First-principles data

[ωB97M-V/SMD//B3LYP-D4] process Si(OH)(NH2)3 + H2O2 → NH3 + Si(OH)(NH2)2(OOH) in the aqueous phase, 1 M undissociated species in pure water, implicit solvent only (remark: checked against only a few measurements): Gibbs free energy change for the reaction at 25 °C = -32.5 kJ mol⁻¹, ΔrE (electronic) = -32.3 kJ mol⁻¹
[ωB97M-V/C-PCM//B3LYP-D4] process HCl + GeF2(OH)(OSiH3) → SiH3(OH) + GeF2Cl(OH) in the aqueous phase, 1 M undissociated species in pure water, implicit solvent only (remark: checked against only a few measurements): Gibbs free energy change for the reaction at 25 °C = -16.1 kJ mol⁻¹
[ωB97M-V/C-PCM//B3LYP-D4] the aqueous reaction S(O)2(OH)(OOH) + H16O2Si10 (SMILES O[Si]1(O)[SiH]2[SiH2][SiH]3[SiH2][SiH]([SiH2]2)[SiH2][SiH]1[SiH2]3) → H2SO4 + H16O3Si10 (SMILES O[Si]1(O)O[SiH]2[SiH2][SiH]3[SiH2][SiH]([SiH2]2)[SiH2][SiH]1[SiH2]3), undissociated molecules at 1 mol/L in pure water, no explicit solvent (remark: checked against only a few measurements): Gibbs free energy change for the reaction at 25 °C = -538.1 kJ mol⁻¹
[LC-ωPBE-D3(BJ)/SMD//B3LYP-D4] the aqueous reaction HF + SiF3(C(SiH3)3) → SiF4 + SiH3(CH(SiH3)2), undissociated molecules at 1 mol/L in pure water, no explicit solvent (remark: checked against only a few measurements; the continuum hydrates HF too weakly): Gibbs free energy change for the reaction at 25 °C = -82.6 kJ mol⁻¹
[r2SCAN-D4/SMD//B3LYP-D4] reaction of Si(OH)3(OSiF(OH)2) with H3PO4 in water to give Si(OH)3(OP(O)(OH)2) and SiF(OH)3, 1 M undissociated species in pure water, implicit solvent only (remark: checked against only a few measurements): Gibbs free energy change for the reaction at 25 °C = 9.9 kJ mol⁻¹
[r2SCAN-D4/SMD//B3LYP-D4] process HF + Zr(OH)3(OSiF3) → SiF4 + Zr(OH)4 in the aqueous phase, 1 M undissociated species in pure water, implicit solvent only (remark: checked against only a few measurements; the continuum hydrates HF too weakly): Gibbs free energy change for the reaction at 25 °C = 8.6 kJ mol⁻¹
[ωB97M-V/SMD//B3LYP-D4] H2O + Sc(OH)2(NHScF(OH)(H2O))(H2O) = Sc(OH)2(NH2)(H2O) + ScF(OH)2(H2O) (aqueous, left to right), 1 M undissociated species in pure water, implicit solvent only (remark: checked against only a few measurements): Gibbs free energy change for the reaction at 25 °C = -49.1 kJ mol⁻¹, ΔrE (electronic) = -22.8 kJ mol⁻¹
[ωB97M-V/SMD//B3LYP-D4] aqueous-phase reaction of H3PO4 with Cd(OH)(SeH)(H2O)2 to form P(O)(OH)2(OCd(OH)(H2O)2) and SeH2, 1 M undissociated species in pure water, implicit solvent only (remark: checked against only a few measurements): Gibbs free energy change for the reaction at 25 °C = 7.7 kJ mol⁻¹, ΔrE (electronic) = -12.0 kJ mol⁻¹
[PBE0-D3(BJ)/SMD//B3LYP-D4] formation of Si(OH)(OSiH3)2(OP(O)(OH)2) and CH4 from Si(OH)(CH3)(OSiH3)2 and H3PO4 in water, 1 M undissociated species in pure water, implicit solvent only (remark: checked against only a few measurements): Gibbs free energy change for the reaction at 25 °C = -87.0 kJ mol⁻¹
[ωB97M-V/SMD//B3LYP-D4] process SiH3(CH3) + HF → SiH2F(CH3) + H2 in the aqueous phase, 1 M undissociated species in pure water, implicit solvent only (remark: checked against only a few measurements; the continuum hydrates HF too weakly): Gibbs free energy change for the reaction at 25 °C = -102.1 kJ mol⁻¹, ΔrE (electronic) = -98.1 kJ mol⁻¹
[PBE0-D3(BJ)/SMD//B3LYP-D4] process Br2 + Zn(OH)(TeH)(H2O)2 → TeHBr + ZnBr(OH)(H2O)2 in the aqueous phase, 1 M undissociated species in pure water, implicit solvent only (remark: checked against only a few measurements): Gibbs free energy change for the reaction at 25 °C = -164.0 kJ mol⁻¹
[ωB97M-V/SMD//B3LYP-D4] H2O + Sc(OH)2(NHScF2(H2O))(H2O) = Sc(OH)2(NH2)(H2O) + ScF2(OH)(H2O) (aqueous, left to right), 1 M undissociated species in pure water, implicit solvent only (remark: checked against only a few measurements): Gibbs free energy change for the reaction at 25 °C = -51.0 kJ mol⁻¹, ΔrE (electronic) = -22.0 kJ mol⁻¹
[ωB97M-V/SMD//B3LYP-D4] process HF + SiF3(SiH2SiH3) → SiF4 + Si2H6 in the aqueous phase, 1 M undissociated species in pure water, implicit solvent only (remark: checked against only a few measurements; the continuum hydrates HF too weakly): Gibbs free energy change for the reaction at 25 °C = -128.7 kJ mol⁻¹, ΔrE (electronic) = -119.2 kJ mol⁻¹
[ωB97M-V/C-PCM//B3LYP-D4] process NH2OH + SiH(GeH3)3 → SiH(GeH3)2(ONH2) + GeH4 in the aqueous phase, 1 M undissociated species in pure water, implicit solvent only (remark: checked against only a few measurements): Gibbs free energy change for the reaction at 25 °C = -44.0 kJ mol⁻¹
[PBE0-D3(BJ)/SMD//B3LYP-D4] process S(O)2(OH)(OOH) + SiH(GeH3)3 → H2SO4 + Si(OH)(GeH3)3 in the aqueous phase, 1 M undissociated species in pure water, implicit solvent only (remark: checked against only a few measurements): Gibbs free energy change for the reaction at 25 °C = -412.2 kJ mol⁻¹
[PBE0-D3(BJ)/SMD//B3LYP-D4] process HCl + AlCl2(SbH2)(H2O) → AlCl3(H2O) + SbH3 in the aqueous phase, 1 M undissociated species in pure water, implicit solvent only (remark: checked against only a few measurements): Gibbs free energy change for the reaction at 25 °C = -98.9 kJ mol⁻¹